DFT results

| crystal | symmetry | method | remark | magnetic moment [μ_B/atom] |
|---|---|---|---|---|
| Rh4Pd5Ge | P4/m, tetragonal | r2SCAN | - | 0.00 |
| WSi2As2P2 | R3m | rev-vdW-DF2 | - | 0.00 |
| Au2InGaTe4 | I-4 | r2SCAN | - | 0.00 |
| Hf5MoAl2 | R-3m, rhombohedral | r2SCAN | - | 0.00 |
| Li6Mg2GeS6 | R-3, rhombohedral | r2SCAN | - | 0.00 |
| NbSbO5 | Cmcm | HSE06 | - | 0.00 |
| ordered Ta1.5Nb0.5N3 | P6_3/mcm, hexagonal | r2SCAN+rVV10 | - | 0.00 |
| LiAlTiO4 | Pnma, orthorhombic | r2SCANh | - | 0.00 |
| Au2Cr3Hf4Si3O24 | P1, triclinic | r2SCAN | - | 0.00 |
| LiZn2Ga5P8H4 | I-4m2, tetragonal | r2SCANh | - | 0.00 |
| Ba3Ru4O12 | Im-3m | r2SCAN | - | 0.00 |
| KNbTe2 | P31m, trigonal | r2SCAN+rVV10 | - | 0.00 |
| rock-salt PaAs | - | r2SCAN | - | 0.00 |
| HgTe3 | C2, monoclinic | r2SCAN+rVV10 | - | 0.00 |
| β-AuSe | - | rev-vdW-DF2 | - | 0.00 |
| Dy4CrMn3BeB15 | Pm | r2SCAN | 4f moments left out | 0.00 |
| CsKHgGeTe4 | C2/c, monoclinic | r2SCAN+rVV10 | - | 0.00 |
| TiSn2O4 | Pbam, orthorhombic | r2SCAN+rVV10 | - | 0.00 |
| β1-PdZn | - | r2SCAN | - | 0.00 |
| Ba2DyBiO6 | R-3, rhombohedral | HSE06 | 4f moments left out | 0.00 |
| BiAlTe | Pnma, orthorhombic | optB88-vdW | - | 0.00 |
| Fe3Rh2TeSe12 | P2/m, monoclinic | r2SCAN | - | 0.00 |
| MgTiVB2N2 | R3m | r2SCAN | the magnetic order is undecided | 0.00 |
| CuAu3Ga3AlTe8 | P-4, tetragonal | r2SCAN | - | 0.00 |
| Li2Si2O5 | Pbcn, orthorhombic | r2SCAN | - | 0.00 |
| InGeSe3 | P-31m, trigonal | r2SCAN+rVV10 | - | 0.00 |
| xenotime YPO4 | I4_1/amd, tetragonal | r2SCAN | - | 0.00 |
| CuI | P4/nmm | optB86b-vdW | - | 0.00 |
| CaSc4Se4I2 | P-3m1, trigonal | r2SCAN+rVV10 | - | 0.00 |
| La5AsS4 | I4/mmm, tetragonal | r2SCAN+rVV10 | - | 0.00 |
| KO2 | Immm, orthorhombic | HSE06+D3 | - | 0.00 |
| TiMoGeSi3 | P4mm, tetragonal | r2SCAN | the magnetic order is undecided | 0.00 |